Simulation summary

formula & space group & system & method & remark & result \\
\hline
the reaction TiCl4(g) + 4 SiH3CH3(g) → TiSi2(s) + 2 SiCl2(g) + 4 H2(g) + 4 CH4(g) & - & - & ωB97M-V with measured sublimation enthalpies and rev-vdW-DF2's formation energy of the solid & this method missed its lab check & ΔH(298 K) of reaction 0.67 eV \\
gas-phase reaction Ta(NMe2)4 → Ta(NMe2)3 + NMe2 & - & - & a collision-limit estimate on ωB97M(2)//PBE0-D3(BJ) & not checked against measurements & upper-bound log10 k(p→∞) at 200 °C, with k in s⁻¹ -19.0; upper-bound log10 k(p→∞) at 300 °C, with k in s⁻¹ -12.4; upper-bound log10 k(p→∞) at 400 °C, with k in s⁻¹ -7.7 \\
near-interface Si dangling bond (back bonds: 2 Si, 1 O) in a Hf$_{0.5}$Zr$_{0.5}$O$_2$/SiO$_2$/Si(001) stack & - & 0.5 Å into the Si from interface 4, the lower (001) face of Si against SiO2, total charge 0, reaction: Si• + H2 → Si-H + H & HISS + transition-state theory with a kT/h prefactor & one path at one site in one model; the released atom ends up bonded, not free; the same calculation in HSE06 missed its lab check & log10 k$_f$ (k$_f$ in s⁻¹, ZPE-corrected) at 125 °C 2.2; log10 k$_f$ (k$_f$ in s⁻¹, ZPE-corrected) at 400 °C 6.8; zero-point-corrected log10 of the reverse reaction rate in s⁻¹ at 125 °C -3.1; zero-point-corrected log10 of the reverse reaction rate in s⁻¹ at 400 °C 3.6 \\
4H-SiC & P63mc & O on C's site next to a vacancy of Si, in its lowest form at each charge & HSE06 & not checked against measurements & relaxation volume at charge -1, Fermi level at the top of the valence band 0.0 Å^3; relaxation volume in charge state -1 with the Fermi level at the conduction band minimum -0.3 Å^3; ∂E^f/∂ε$_{biax}$, (001) plane, tensile ε > 0, q = -1, E$_F$ = VBM 19 meV/%; strain derivative of the defect formation energy for uniaxial stress along [100] (tensile strain positive), charge state -1, E$_F$ at the VBM, minimum over defect orientations -23 meV/%; maximum strain derivative of the defect formation energy over orientations, uniaxial tension along [100], charge state -1, Fermi level at the VBM 59 meV/% \\
monoclinic (P21/c) ZrO2 with Nb on 12.5% of the cation sites and compensating vacancies on 3.12% of the cation sites & - & stress-free, one quasi-random Zr27Nb4O64 cell & r²SCAN+rVV10 & not checked against measurements & ε$_∞$ (mean) 5.02 \\
InGaZnO4 (R3m) with Ti on 25% of the In sites (3.1×10²¹ cm⁻³) & - & crystal with Ga and Zn in separate layers, periodic array of neutral dopants, at the undoped r2SCAN lattice & r2SCAN & not checked against measurements & average relative lattice constant change expected on relaxing the supercell -0.406 %; c-axis lattice strain upon cell relaxation -0.231 %; in-plane lattice strain (⊥ c) on relaxing the cell -0.494 %; doping-induced linear strain coefficient β (ε = βN) -1.32 Å^3; computed lattice-strain component of ΔE$_g$ upon doping 0.043 eV \\
amorphous InGaZnO4 (cooled at 3 K/ps) & - & In atom (bonded to 6 O at 2.08 to 2.41 Å), defect-free, quenched sample 7 & r2SCAN & such values missed their lab check, which had only other elements; a learned potential made the glass & nuclear quadrupole interaction constant C_Q(¹¹⁵In) -86 MHz; quadrupole asymmetry parameter η 0.48 \\
reaction C6H6* → CHCHCHCHCHCH* on Mo(110) & - & - & r²SCAN+rVV10//rev-vdW-DF2 & the same calculation in rev-vdW-DF2 missed its lab check & activation energy (E$_a$) relative to the adsorbed reactant state 1.07 eV; E$_a$,app (from the gas-phase reactant) -1.73 eV \\
gas-phase reaction WOCl$_4$ + SiH$_3$N(CH$_3$)$_2$ → WO(N(CH$_3$)$_2$)Cl$_3$ + SiH$_3$Cl & - & - & transition-state theory with Eckart tunneling on PBE0-D3(BJ)//ωB97X-D3(BJ) & not checked against measurements & log10 of the high-pressure-limit rate constant (cm³ molecule⁻¹ s⁻¹) at 100 °C -19.4; log10 of the high-pressure-limit rate constant (cm³ molecule⁻¹ s⁻¹) at 200 °C -18.8; log10 of the high-pressure-limit rate constant (cm³ molecule⁻¹ s⁻¹) at 300 °C -18.3; log10 of the high-pressure-limit rate constant (cm³ molecule⁻¹ s⁻¹) at 400 °C -18.0 \\
the aqueous cleavage of the Si-O bond of Si(OCH3)2(CH2CH2CH3)-OCH3 by OH⁻ & - & 3 further explicit waters, etchant at 1 mol/L, associative path & r²SCAN-D4/SMD//B3LYP-D4 & this method missed its lab check & overall free-energy barrier ΔG‡ (25 °C, largest climb from the reactants or any earlier minimum) 78.0 kJ/mol; per-bond log10 TST rate (rate in s⁻¹) for 1 M etchant at T = 25 °C -0.9 \\
SiMe3(NHSiMe3) adsorbed on bare CoSi2(111), ending in a Si-Co-Si trilayer & - & coverage 0.91 per nm², intact & r²SCAN+rVV10 & - & Bader net charge on the adsorbed molecule or its fragments -0.04 e; adsorbate-induced work-function shift, Δφ -0.15 eV \\
vacant O site near the interface of orthorhombic-phase Hf$_{0.5}$Zr$_{0.5}$O$_2$(100) on amorphous Al$_2$O$_3$ & - & 0.0 Å into the amorphous Al2O3 from interface 1, at a site bonded to 2 Al + 1 Hf + 1 Zr & HSE06 & one site in one model & net spin moment of the cell at charge +2 0.00 μB; d$_{min}$(Al–Al) across the vacancy, q = +2 3.05 angstrom \\
α-Al2O3 & R-3c & Ga on Al's site, charge -2, Ga relaxed off the site, no free-carrier scattering, averaged over directions & r²SCAN + T-matrix and Boltzmann transport & this method missed its lab check on dopants that give free carriers; the defect's scattering is probably a little low; may not be converged in the phonon mesh & concentration of defects at which the phonon thermal conductivity at 300 K falls by 10% 1.7e+19 cm^-3; concentration of defects at which the phonon thermal conductivity at 300 K falls by 50% 2.8e+20 cm^-3 \\
carbon solute at the Σ3[1$\bar{1}$0](111) symmetrical tilt grain boundary in body-centered cubic niobium & - & one solute atom per 0.76 nm² & r2SCAN & not checked against measurements; a lower structure of the clean boundary exists; the host has moments that may be an artifact & FS segregation energy with the solute in its most stable site on either fracture surface, interstitial site in bulk Nb as zero (negative = bound) 0.02 eV \\
the reaction Ni(tmeda)Cl2* + AlCl2* → Ni(tmeda)Cl* + AlCl3* on Al/Ni-terminated NiAl(110) & - & tmeda: tetramethylethylenediamine & harmonic transition-state theory on optB88-vdW//rev-vdW-DF2 & the same calculation in rev-vdW-DF2 missed its lab check on barriers; the saddle is only one stage's, and another may be higher; DFT didn't follow the whole path & log10 of the backward rate constant in site⁻¹ s⁻¹ at 300 °C and unit coverages 0.3 \\
tetragonal P42/nmc HfO$_2$ with Al substituting 12.5% of the cation sites and F substituting 6.25% of the anion sites & - & stress-free, one quasi-random Hf28Al4O60F4 cell & HSE06 on r²SCAN+rVV10 geometries & not checked against measurements; a more distorted form of the stress-free polar phase is lower; the tetragonal cell is distorted, and is tetragonal only on average & top of the occupied states relative to that of the polar Pca2_1 phase, anion-aligned -0.06 eV; CBO with respect to the polar Pca21 phase, aligned at the anions -0.08 eV \\
gaseous MoO2Cl2(OH2)⁻ & - & doublet, in loosely held pieces, anion of: aquadichlorodioxomolybdenum & ωB97X-D3(BJ) & - & ZPE 0.902 eV; lowest harmonic wavenumber ν̃_min 30 cm⁻¹; highest harmonic frequency ω$_{max}$ 3824 cm⁻¹ \\
the reaction Al(CH3CH(CH2)CH3)(Cp)* → Al(CH3CH(CH2)CH3)* + (Cp)* on Al-terminated RuAl(100) & - & - & optB88-vdW//rev-vdW-DF2 & the same calculation in rev-vdW-DF2 missed its lab check & activation energy (E$_a$) relative to the adsorbed reactant state 0.61 eV \\
gas-phase reaction SiI3N(C(CH3)(NCH(CH3)2))(CH(CH3)2) → SiI3N(C(CH3)(NCH(CH3)2))(CHCH3) + CH3 & - & - & RPBE//PBE0-D3(BJ) & not checked against measurements & ΔH$_r$(T = 298 K) 259.7 kJ/mol \\
gas-phase reaction GeMe3(OSiH3) → GeMe2(OSiH3) + Me & - & - & CCSD(T)//PBE0-D3(BJ) & - & bond dissociation energy at 298 K (as an enthalpy) 341.9 kJ/mol \\
H interstitial near the amorphous HfO$_2$/amorphous SiO$_2$ interface & - & 3.8 Å into the amorphous HfO2 from interface 1, bonded to 1 O at charge +1, bonded to 3 Hf at charge -1 & TASK & one site in one model; one charge is only metastable; the same calculation in HSE06 missed its lab check & ε(+1/0) − E$_{VBM}$, a-HfO$_2$ 5.64 eV \\
the reaction RhI3* → RhI2* + I* on Rh(111) & - & - & RPBE//rev-vdW-DF2 & - & activation energy (E$_a$) relative to the adsorbed reactant state 0.19 eV; E$_a$,app (from the gas-phase reactant) -4.17 eV \\
gas-phase ion-pair formation e⁻ + GeMe2 → GeMe⁺ + CH3⁻ + e⁻ & - & - & B2GP-PLYP-D3(BJ)//ωB97X-D3(BJ) & not checked against measurements; a structure keeps a stray imaginary mode & thermochemical threshold at 0 K 9.69 eV \\
Ba- and Ta-codoped o-ZrO$_2$ (Pca2₁), Ba at 3.12% and Ta at 6.25% of the cation sublattice & - & stress-free, one quasi-random Zr29Ta2BaO64 cell, single domain, axis 1 the long one and 3 along the polarization as counted from fluorite & LDA & not checked against measurements & piezoelectric charge constant d33 -4.0 pm/V; piezoelectric charge constant d31 -1.4 pm/V; piezoelectric charge constant d32 -2.8 pm/V; piezoelectric charge constant d15 -1.8 pm/V; piezoelectric charge constant d24 10.2 pm/V; thin-film piezoelectric coefficient d33,f along c, substrate-clamped -5.51 pm/V \\
reaction Ru(PhEt)(chd)* → Ru(cyclo[CH2CHCHCHCHCH])(PhEt)* + H* on Ru(0001) precovered with 1.3 PhEt per nm² & - & 1.59 nm² cell, PhEt: ethylbenzene, chd: 1,3-cyclohexadiene & rev-vdW-DF2 & this method missed its lab check on clean surfaces' barriers; any barrier to entering the layer is left out & E$_a$,app (from the gas-phase reactant) -0.54 eV \\
vacuum-separated HfO$_2$ (101) slab containing 8 cation planes and constructed from the non-centrosymmetric orthorhombic structure (space group Pca2_1) & - & polar axis c, 1×2 cell, with 1 × (OH⁻ added on the positive face and H⁺ added on the negative face) per 73 Å² cell & r²SCAN+rVV10 & not checked against measurements & fraction of the bulk polar displacement present at the slab centre, along the bulk polar direction 84 %; in-plane polar displacement of cations relative to anions at the film centre (magnitude) 0.190 angstrom; relative cation–anion displacement at the centre of the film (positive for cations shifted towards the positive surface) 0.152 angstrom \\
the aqueous equilibrium [NbO(OH)(H2O)4]²⁺ ⇌ [NbO(OH)2(H2O)3]⁺ + H⁺ & - & - & LC-ωPBE-D3(BJ)/SMD//B3LYP-D4 with no outer waters and a literature proton hydration energy & the same calculation in ωB97M-V/SMD missed its lab check; the method's mean absolute error on like measurements is 4.1 log units & pKa value at 25 °C -7.4 \\
the gas-phase reaction Sb(OMe)3 + H2O → Sb(OH)(OMe)2 + MeOH & - & - & ωB97M-V//PBE0-D3(BJ) & not checked against measurements; the barrier from the reactants' complex may be much higher & one-step enthalpic barrier at 298 K, measured from the isolated reactants 36.3 kJ/mol; ΔG‡ (298 K, 1 bar), one step, relative to separated reactants 85 kJ/mol; ΔG‡ (500 K, 1 bar), one step, relative to separated reactants 118 kJ/mol; ΔG‡ (700 K, 1 bar), one step, relative to separated reactants 150 kJ/mol \\
gallium phosphide & - & point defect Ru$_{i}$ & DD-RSH-CAM & a lower state may be missing; less sure for a partly filled d or f shell; this method missed its lab check & charge-state transition level (2+/+) referenced to the VBM 0.48 eV; charge-state transition level (2+/+) under the CBM 1.83 eV; charge-state transition level (+/0) referenced to the VBM 0.93 eV; charge-state transition level (+/0) under the CBM 1.38 eV \\
interstitial H in amorphous In-Ga-Zn oxide (In:Ga:Zn = 1:2:1) & - & 171-atom sample no. 8, Fermi level at the conduction band minimum, against ½H2 & HSE06 & a learned potential made the glass; not checked against measurements; includes a lasting rearrangement of the glass & ΔE$_f$ of OH adjacent to two trapped electrons at its lowest-energy site (q = -1) -0.80 eV \\
Ru(C$_4$H$_6$)⁻ formation through loss of neutral CO in DEA to gaseous Ru(C$_4$H$_6$)(CO) & - & ligand: butadiene & r²SCAN-D4//ωB97X-D3(BJ) & not checked against measurements & thermochemical threshold at 0 K 2.19 eV \\
orthorhombic Cd$_2$PdSr & #63 & r2SCAN structure, axes a < c < b & LAK & - & ballistic-limit conductance per cross-sectional area, current crossing the (111) plane 0.517 ×10¹⁵ S/m² \\